Computed values

| Formula | Symmetry | Case | Theory | Result |
|---|---|---|---|---|
| Ti4NbW3Cu4 | P-1 | - | r²SCAN | longest Nb–neighbour distance in the first coordination sphere 3.181 angstrom |
| Ca2NbN3 | C2/c | -1% (010) biaxial strain | r²SCAN | longest Nb–neighbour distance in the first coordination sphere 2.014 angstrom; (010) out-of-plane strain 0.635 % |
| TaNbB3 | Amm2 | under uniaxial strain of +0.5% in the [010] direction | r²SCAN | longest Nb–neighbour distance in the first coordination sphere 2.555 angstrom; average Poisson strain -0.123 % |
| CaCdNb4O12 | C2/m | under uniaxial strain of -1.5% in the [010] direction | HSE | longest Nb–neighbour distance in the first coordination sphere 1.985 angstrom; average Poisson strain 0.566 % |
| Nb3GaN | Cmcm | -1.6% (001) biaxial strain | r²SCAN | longest Nb–neighbour distance in the first coordination sphere 2.181 angstrom; (001) out-of-plane strain 1.240 % |
| PtNb2S6 | C2/m | -2.4% (001) biaxial strain | r2SCAN+D3(BJ) | longest Nb–neighbour distance in the first coordination sphere 2.616 angstrom; (001) out-of-plane strain 0.673 % |
| Nb6MoPd | Cmmm | at p = 6 GPa | r²SCAN | longest Nb–neighbour distance in the first coordination sphere 3.322 angstrom; volumetric strain -2.866 % |
| NbNiGe | Pnma | -2% (001) biaxial strain | r²SCAN | longest Nb–neighbour distance in the first coordination sphere 3.569 angstrom; (001) out-of-plane strain 2.009 % |
| Nb2Co2GeSi | Pmc21 | - | r²SCAN | longest Nb–neighbour distance in the first coordination sphere 2.947 angstrom |
| ZrNb3Si2 | Fmm2 | -1% (010) biaxial strain | r²SCAN | longest Nb–neighbour distance in the first coordination sphere 3.398 angstrom; (010) out-of-plane strain 0.693 % |
| R-diniobium pentoxide | - | under uniaxial strain of +2.4% in the [001] direction | HSE | longest Nb–neighbour distance in the first coordination sphere 2.314 angstrom; average Poisson strain -0.366 % |
| Zr3NbTi2Ge4 | Amm2 | - | r²SCAN | longest Nb–neighbour distance in the first coordination sphere 2.783 angstrom |
| Nb5Cr | Cmmm | +2% (001) biaxial strain | r²SCAN | longest Nb–neighbour distance in the first coordination sphere 3.524 angstrom; (001) out-of-plane strain -2.072 % |
| Nb4Mo3Ru | Pmmm | +2% (001) biaxial strain | r²SCAN | longest Nb–neighbour distance in the first coordination sphere 2.830 angstrom; (001) out-of-plane strain -1.989 % |
| NbRu3O8 | C2/m | +1% (001) biaxial strain | r²SCAN | longest Nb–neighbour distance in the first coordination sphere 1.998 angstrom; (001) out-of-plane strain -1.513 % |
| CuNbO3 | P21/c | +0.8% (100) biaxial strain | r²SCAN | longest Nb–neighbour distance in the first coordination sphere 2.205 angstrom; (100) out-of-plane strain -1.120 % |